At the GGA-PBEsol level, the band of the antisymmetric Si-O stretch of O bonded to two Si (one mode per cell) at the reacting site before the step O-SiMe3* + MgCp2 → O-Mg(C5H5)* + Si(C5H5)Me3 (earlier: SiMe3(NMe2) binds at O-H and loses NMe2 as HNMe2) on α-cristobalite SiO2(101) with 4.9 single silanols per nm² (1.6 nm² cell) shows a mean length of the stretching bonds of 1.637 Å.